Computed values

With HISS+SOC, we obtain for AgIn4Sb [C2/m] a N(E) within ~0.2 eV of EF of 0.372 states/eV per atom.